Computed values

rVV10 run on C4H11NO2Se [Pmn2_1], lattice parameters set to C4H11NO2S values finished: hole eff. mass (directional harmonic avg.) = 1.312 m_0
DFT-LDA run on C18H10F3NO6S4 [P-1], under an applied pressure of 3 GPa (remark: doubtful) finished: hole eff. mass (directional harmonic avg.) = 2.217 m_0
HSE06 hybrid DFT run on MgB2O4 [I4/m] (remark: doubtful) finished: hole eff. mass (directional harmonic avg.) = 3.658 m_0
r2SCAN meta-GGA run on LiHfNO [Pmmn] (remark: doubtful) finished: hole eff. mass (directional harmonic avg.) = 0.428 m_0
HLE16 run on HfZrPdS6 [P1], (010) plane strained biaxially by +2% finished: hole eff. mass (directional harmonic avg.) = 0.831 m_0
r2SCAN+D3(BJ) run on Sr10N4SeS3 [P1], -3% biaxial strain in the (010) plane finished: hole eff. mass (directional harmonic avg.) = 1.611 m_0, elastic strain energy = 15.85 meV per atom, avg. in-plane stress (+ = tension) = -3.478 GPa
DFT (PBEsol) run on Mn4TaNbO9 [P3c1] (remark: doubtful) finished: hole eff. mass (directional harmonic avg.) = 2.244 m_0
DFT (PBEsol) run on Li3AgSc4Se8 [P-3m1] finished: hole eff. mass (directional harmonic avg.) = 0.279 m_0, shear modulus (VRH average) = 32.32 GPa, modulus of elasticity (Hill average) = 81.34 GPa, c11 = 112.2 GPa, c12 = 39.07 GPa
DFT (PBEsol) run on FrK2AgAu2As2 [C2/m] finished: hole eff. mass (directional harmonic avg.) = 0.257 m_0, shear modulus (VRH average) = 13.07 GPa, modulus of elasticity (Hill average) = 33.54 GPa, median energy of optical transitions = 2.882 eV, Poisson's ratio from the Hill-averaged bulk and shear moduli = 0.284
HSE06 hybrid DFT run on Pb5HgS6 [C2/m], (001) plane strained biaxially by +1.6% (remark: doubtful) finished: hole eff. mass (directional harmonic avg.) = 0.450 m_0
DFT-LDA run on C4Cl6 [R-3m], under an applied pressure of 4.5 GPa finished: hole eff. mass (directional harmonic avg.) = 1.004 m_0
r2SCAN meta-GGA run on Mg3Hg2Se5 [R3m] finished: hole eff. mass (directional harmonic avg.) = 0.217 m_0